Simulation summary

Q: What does ωB97M-V//ωB97X-D3(BJ) give for the gas-phase dissociation SiOBr → SiBr + O (remark: not checked against measurements)?
A: The bond dissociation energy at 0 K is 5.57 eV.

Q: What does PBEsol + defect scattering theory give for the aluminum vacancy in LaAl2 (Fd-3m) (remark: not checked against measurements)?
A: The residual resistivity in the dilute limit is 26.1 μΩ cm per at.%.

Q: What does DFT (r2SCAN) give for a Zn atom (bonded to 4 O; 3.74 Å from the defect) at interstitial H (charge -1; as H on metal; nearest metals Zn at 1.6 Å, Zn at 1.8 Å, In at 2.2 Å, Zn at 2.6 Å and Zn at 3.4 Å) in amorphous In-Zn oxide (In:Zn = 1:3) (remark: not checked against measurements; a learned potential made the glass; usually not the lowest form at this charge; includes a lasting rearrangement of the glass; without the cell's charged background, about 0.2 eV higher per unit of positive charge; with the core hole its sign may differ)?
A: The initial-state Zn 1s binding-energy shift (relative to its element's mean in the defect-free film) is -0.08 eV and the initial-state Zn 1s binding-energy shift (relative to the same atom without the defect) is 0.03 eV.

Q: What does RPBE give for a 5-atom W cluster on TiN(111), with a full layer of O in the places of the next N, and H on one O in three (lowest-energy structure found, unreacted with the surface) (remark: the same calculation in r2SCAN+rVV10 missed its lab check; rests on an intact structure that is metastable against reacting with the surface; an idealized termination)?
A: The energy per atom relative to the bulk metal is 3.16 eV, the binding energy per atom against free atoms (positive if bound) is 4.49 eV and the energy to split into adsorbed clusters of 3 and 2 atoms is 5.60 eV.

Task: estimate the DD-PBE0 on HSE06 geometries result for a selenium-on-oxygen substitution in ZnGaInO4 (P2/m) (Ga and Zn ordered in rows, charge +3, spin 1/2, on the O site with 1 Ga and 3 In at a mean 2.15 Å, about C1 symmetry, nucleus: In with 6 O at 2.14 to 2.22 Å, 4.19 Å from the atom with the most spin) (remark: this charge is never the stable one).
Answer: quadrupole coupling eQVzz/h of ¹¹⁵In 130 MHz and net spin on the atom (in its Voronoi cell) 0.008 electrons

Task: estimate the ωB97M-V/SMD//B3LYP-D4 result for the aqueous cleavage of the Si-N bond of Si(NH2)(OH)2-N(SiH3)2 (a cluster model of silicon nitride) by water (helped by H3PO4) (3 further explicit waters, etchant at 1 mol/L, associative path) (remark: this method missed its lab check).
Answer: Gibbs energy of the fourth transition state relative to the separated reactants (Si-N breaks, 25 °C) -0.7 kJ/mol and Gibbs energy of the product complex relative to the separated reactants (25 °C) -28.9 kJ/mol

Task: estimate the ωB97M-V//ωB97X-D3(BJ) result for S atom loss from gaseous CrS2 to form CrS (remark: not checked against measurements; spin-contaminated).
Answer: bond dissociation energy at 0 K 3.06 eV

Task: estimate the DFT (r2SCAN) result for an O atom (neighbours Zn at 1.93 Å (which has 5 O), Zn at 2.00 Å (4 O), Zn at 2.03 Å (4 O), In at 2.18 Å (4 O); 3.02 Å from the defect) at an O vacancy (charge +1; the missing O was bonded to 1 In and 2 Zn; nearest metals Zn at 1.9 Å, In at 2.0 Å, Zn at 2.9 Å, Zn at 3.3 Å and Zn at 3.4 Å) in amorphous In-Zn oxide (In:Zn = 1:2) (remark: not checked against measurements; a learned potential made the glass; it may ionize in a larger cell; this form is never the stable one in HSE06).
Answer: isotropic ¹⁷O hyperfine coupling -59.0 MHz, principal ¹⁷O hyperfine value (smallest in size) -46.4 MHz, principal ¹⁷O hyperfine value (middle in size) -46.6 MHz and principal ¹⁷O hyperfine value (largest in size) -83.9 MHz

Q: What does transition-state theory on optB88-vdW//r2SCAN+rVV10 give for RuO4 adsorbed on a full inhibitor layer of aniline (bound by aniline → C6H6N* + ½ H2; 1.9 per nm²), less one molecule per cell, on bare Ru(0001) (1.57 nm² cell, gas at 10 Pa) (remark: not checked against measurements; with estimated vibrations)?
A: The log10 of the equilibrium fractional coverage by the intact molecule, ignoring reactions (250 °C) is 0.0.

Q: What does DFT (r2SCAN) give for Gd on Si's site in 3C-SiC (F-43m) (charge -1)?
A: The distance from Gd to C (the 4 nearest C) is 2.22 Å and the stretching force constant between Gd and C (the 4 nearest C) is 12.8 eV/Å².

Task: estimate the r2SCAN+rVV10 result for Gd-doped layered hexagonal Al0.67Sc0.33N (4.17% of cation sites, layers held flat) (σ = 0, single SQS configuration, Al30Sc16Gd2N48) (remark: not checked against measurements).
Answer: energy relative to the wurtzite phase 96.7 meV per formula unit

Q: What does DFT (r2SCAN) give for Y-substituted wurtzite Al0.83Sc0.17N (4.17% cation-site substitution) (unstressed, one Al38Sc8Y2N48 SQS, uniform polarity inversion across the flat-layer hexagonal state)?
A: The spontaneous polarization (half the charge switched along c) is 120.6 μC/cm².

Task: estimate the HSE06 on r2SCAN geometries result for an O atom (neighbours Ga at 1.92 Å (which has 4 O), Zn at 1.99 Å (4 O), Zn at 2.01 Å (4 O), Zn at 2.07 Å (4 O); 2.55 Å from the defect) at an O vacancy (charge +2; the missing O was bonded to 4 Zn; nearest metals Zn at 2.2 Å, Zn at 2.3 Å, Zn at 2.5 Å, Zn at 2.6 Å and Zn at 2.7 Å) in amorphous multicomponent oxide with In, Ga and Zn cations in a mole ratio of 1:3:6 (remark: such values missed their lab check; a learned potential made the glass).
Answer: quadrupole coupling C_Q of ¹⁷O 2.80 MHz and field-gradient asymmetry η 0.35

Task: estimate the r2SCAN+rVV10 result for an unsupported 6-cation-layer HfO2 (101) slab cleaved from the tetragonal P42/nmc phase (indexed on a 3.6 × 3.6 × 5.2 Å cell, 1×2 cell, bare, doped with 1 Si for Hf per 89 Å² cell, dopants in the middle layers) (remark: not checked against measurements).
Answer: solution energy (taking up α-cristobalite and giving off monoclinic HfO2) 0.774 eV per Si and magnitude of the change on doping in the vacuum-level step 0.00 eV

Task: estimate the HSE06 ΔSCF on r2SCAN+rVV10 geometries result for an N atom (bonded to 2 C, and to Si of the surface) of intact adsorbed pyridine on Si(100)-(2×1), with one F on each dimer atom (coverage 0.85 per nm²) (remark: at best metastable, as a reacted form is lower; less sure, as electrons probably drifted into a level that the hole pulls down).
Answer: core-level N 1s binding energy (from the vacuum level of the adsorbate-free surface, calibrated to one measured line) 406.81 eV

Q: What does RPBE on rescaled r2SCAN geometries give for a freestanding [111]-oriented nanowire, 2.11 nm in diameter, of Mo (Im-3m) (61 atoms/cell)?
A: The density of states at the Fermi level is 0.779 states/(eV atom).

Q: What does LDA on r2SCAN+rVV10 geometries give for a shorted capacitor of polar (Pca21) Hf0.5Zr0.5O2 (001) between Ti-ended TiN(111) electrodes (8 cation planes thick, ordered alloy, rock-salt TiN strained to fit the film, abrupt single-domain model, polarization counted from cubic fluorite, with 1/2 O removed for each outermost cation at its top interface, polarized toward the top interface) (remark: not checked against measurements; the film became distorted at an interface)?
A: The out-of-plane electric field in the film (negative if it opposes the polarization) is -1.0 MV/cm.

Task: estimate the PBEsol ΔSCF on r2SCAN+rVV10 geometries result for a C atom (bonded to 3 H and C) of intact adsorbed EtOH on fluorinated m-HfO2(-111) slab with 18.3 F atoms per nm² of surface (adsorbed at a surface density of 0.76 × 10¹⁴ per cm²) (remark: not checked against measurements; the surface is metastable, as it has a lower form; a bond of the surface opens).
Answer: core-level C 1s binding-energy shift (relative to C bonded to 3 H and C in gaseous EtOH) 0.25 eV

Q: What does CCSD(T)//ωB97X-D3(BJ) give for bond scission in a free Al(SiH3) molecule yielding Al and SiH3 (remark: not checked against measurements)?
A: The bond dissociation energy at 0 K is 2.42 eV.

Q: What does scalar-relativistic ωB97M-V give for the Ar + Ga system (two neutral atoms in free space) (lowest state found, referenced to the free atoms) (remark: not checked against measurements)?
A: The interaction energy (1.8 Å apart) is 4.628 eV, the interaction energy (2 Å apart) is 2.377 eV, the interaction energy (2.2 Å apart) is 1.232 eV, the interaction energy (2.4 Å apart) is 0.626 eV, the interaction energy (2.6 Å apart) is 0.301 eV and the interaction energy (2.8 Å apart) is 0.129 eV.

Q: What does DFT (PBEsol) give for diffusion of interstitial zinc in quartz (SiO2) (P3_221) (path: the lowest for long-range travel along one line, charge 0) (remark: a rival form or path lies close; not checked against measurements)?
A: The lowest principal value of the saddle's elastic dipole less the ground state's orientation average (positive if it expands the crystal) is -2.1 eV, the middle principal value of the saddle's elastic dipole less the ground state's orientation average (positive if it expands the crystal) is 0.8 eV and the highest principal value of the saddle's elastic dipole less the ground state's orientation average (positive if it expands the crystal) is 4.0 eV.

Task: estimate the scalar-relativistic LDA result for the S + Tl system (two neutral atoms in free space) (head-on approach along the lowest potential curve found, at the stated c.m. energy) (remark: not checked against measurements).
Answer: distance of closest approach (at 300 eV) 0.845 Å, distance of closest approach (at 1000 eV) 0.608 Å and distance of closest approach (at 3000 eV) 0.4251 Å

Task: estimate the ωB97M-V//ωB97X-D3(BJ) result for dissociative ionization of gaseous CoI(CO) to CoI⁺ + CO + 2e⁻ by electron impact (remark: not checked against measurements).
Answer: thermochemical threshold energy at 0 K 9.93 eV

Q: What does RPBE//rev-vdW-DF2 give for the dissociation of adsorbed CH3CO into adsorbed CH3C and O on W(110) (remark: not checked against measurements)?
A: The reaction energy (each species adsorbed separately) is -1.84 eV.